- O6RhSr2Ta (space group I4/m), Ti_Ta, in the growth that favours it most: r²SCAN with HSE06 band edges (remark: further charges may be stable) formation energy (E_F = E_g/2) -0.49 eV
- AlGaMn4 (space group P-1), (001)-oriented surface, Mn2Al-terminated, with Mn2Ga beneath and, on the other side, Mn2Ga-terminated, with Mn2Al beneath: r2SCAN average surface energy 1.36 J/m2, average isotropic surface stress (positive = tensile) 1.4 N/m
- Dy2O3 (space group Ia-3), As on O's site, in the growth that favours it most: r²SCAN with HSE06 band edges (remark: further charges may be stable) formation energy (charge +3, Fermi level at VBM) -3.52 eV, formation energy (charge +2, Fermi level at VBM) -1.34 eV, formation energy (charge +1, Fermi level at VBM) 0.48 eV, formation energy (charge 0, Fermi level at VBM) 3.87 eV, formation energy (charge -1, Fermi level at VBM) 7.23 eV
- SrZrSi2O7 (space group P21/c), (100) surface, ending in O over O and Si: r2SCAN surface energy σ 1.0 J/m2
- CuLa3Se7Sn (space group P63), La_Sn, in the growth that favours it most: r²SCAN+rVV10 with HSE06 band edges formation energy (charge 0, Fermi level at VBM) 2.78 eV, formation energy (charge -1, Fermi level at VBM) 2.83 eV
- CdMgSe4Zn2 (space group I-42m), V_Se, in the growth that favours it most: r²SCAN+rVV10 with HSE06 band edges formation energy (E_F = E_g/2) 1.97 eV
- rutile NbO2 (space group P42/mnm), (001) surface, ending in half a plane of NbO2 over NbO2: r2SCAN surface relaxation Δz of the outer Nb atoms (relative to the slab center, outward positive) -0.26 Å, surface relaxation Δz of the outer O atoms (relative to the slab center, outward positive) 0.01 Å
- BNi4Y (space group P6/mmm), (10-10)-oriented surface, Y2Ni2-terminated, with NiB beneath and, on the other side, NiB-terminated, with 4 Ni beneath: r2SCAN average surface energy 2.18 J/m2, average isotropic surface stress (positive = tensile) 1.6 N/m